WO2 (Fm-3m) by r2SCAN → lattice parameter a 4.903 Å, calculated density 12.16 g/cm^3, ⟨dNN⟩ 2.123 Å, min. W–1NN distance 2.123 Å, distance from tungsten to the furthest atom in its first coordination sphere 2.123 Å [experiment: WO2 (monoclinic, P21/c): density 10.8 g/cm³ (298 K)]